| formula | space group | case | theory | remark | result |
|---|---|---|---|---|---|
| amorphous Ta2O5 with a surface OH density of 4.7 nm⁻² | - | C atom (in C2H5Al; bonded to 2 H, C and Al) of the adsorbed product of the step O-H* + O-AlEt2* → (O)2AlEt* + C2H6 (earlier: AlEt3 monomer binds at O-H and loses Et as C2H6), adsorption density 0.79 nm⁻² | HSE06 ΔSCF on r²SCAN+rVV10 geometries | its lab check passed, but had no case like this; one small patch, and a learned potential made the glass; the surface is metastable, as it has a lower form; the product may have lower forms | C 1s binding energy (referenced to the vacuum level of the adsorbate-free surface, calibrated to one measured line) 288.24 eV |
| perovskite PbTiO3 | - | (111) film at 0% biaxial strain, space group Cm, pseudocubic axes a ≤ b ≤ c | r²SCAN+rVV10 | not checked against measurements | mean polar off-centring of titanium along the a axis 0.019 Å; average polar displacement of Ti along b 0.019 Å; mean Ti polar displacement ⟨uc⟩ 0.270 Å |
| RuTi | #221 | vacancy-mediated Y diffusion, Ti sublattice, paired with V_Ti, rich limits at the elemental references or the onset of spontaneous vacancy formation, other compounds not considered | optB86b-vdW on r²SCAN geometries | the same calculation in r2SCAN missed its lab check; an upper bound; diffusion in real samples may be far faster | Ru-rich activation energy for diffusion via equilibrium vacancies 4.31 eV; Ti-rich activation energy for diffusion via equilibrium vacancies 5.84 eV |
| Mg3CdTe4 | P-43m | Au on Cd's site, an ordered alloy | HSE06 | - | zero-phonon line (ZPL) for electron capture at q = 0 1.97 eV; lattice relaxation energy for electron capture by the 0 charge state 0.26 eV; mean phonon energy Eph for capture of an electron by the 0 charge state 23 meV; lower-bound estimate of the Huang–Rhys parameter S for electron trapping in charge state 0 11.5; classical electron capture barrier for charge state 0 2.76 eV; Eem (radiative e⁻ capture, initial charge 0) 1.71 eV |
| Si(110), with one H on each top Si atom, then modified (added HCl: 2.4 per nm²) | - | recoil ejection of H from the surface, kick along the outward normal to the H atom, which has 1 H-Si bond to the surface and is outermost, 1.25 nm² cell at 0 K | r²SCAN molecular dynamics | this method missed its lab check on differences between elements' cohesive energies; from the kinematics of one elastic head-on hit from behind, so not a sputtering threshold | minimum incident He ion energy to reach the recoil threshold 6.11 eV; minimum incident Ne ion energy to reach the recoil threshold 21.7 eV; minimum incident Ar ion energy to reach the recoil threshold 40.9 eV; minimum incident Kr ion energy to reach the recoil threshold 83.6 eV; minimum incident Xe ion energy to reach the recoil threshold 130 eV; electron beam energy at the knock-on threshold 1.80 keV |
| In-Ga-Zn oxide (amorphous, 1:4:1 metal atomic ratio) | - | O atom (bonded to 2 Ga and 1 Zn; 3.63 Å from the defect) at interstitial H (charge +1; as a hydroxyl; nearest metals Ga at 2.5 Å, Ga at 2.6 Å, Ga at 2.6 Å, Ga at 3.1 Å and Ga at 3.2 Å) | LAK on r²SCAN geometries | such values missed their lab check; a learned potential made the glass | ¹⁷O quadrupole coupling constant (C_Q) 5.13 MHz |
| gaseous TiBr4 | - | name: titanium tetrabromide | binary-encounter-Bethe (BEB) theory on G0W0 levels//ωB97X-D3(BJ) | not checked against measurements | electron-impact total ionization cross section (TICS) at 12 eV 0.583 Å²; electron-impact total ionization cross section (TICS) at 15 eV 4.23 Å²; electron-impact total ionization cross section (TICS) at 20 eV 9.49 Å²; electron-impact total ionization cross section (TICS) at 30 eV 15.6 Å²; electron-impact total ionization cross section (TICS) at 50 eV 19.7 Å²; electron-impact total ionization cross section (TICS) at 70 eV 20.0 Å² |
| In-Ga-Zn oxide (amorphous, 2:1:3 metal atomic ratio) | - | Zn atom (bonded to 5 O at 2.00 to 2.25 Å), defect-free, melt-quenched sample 6 | LAK on r²SCAN geometries | such values missed their lab check; a learned potential made the glass | C_Q(⁶⁷Zn) 18.8 MHz |